First-principles data

Task: estimate the PET-OMAD-S (machine-learned potential) result for YTaAg3Ga3 (P-4m2) (under biaxial strain of +0.5% in the (110) plane).
Answer: energy relative to the unstrained cell 0.474 meV/atom and mean in-plane stress, positive in tension 0.826 GPa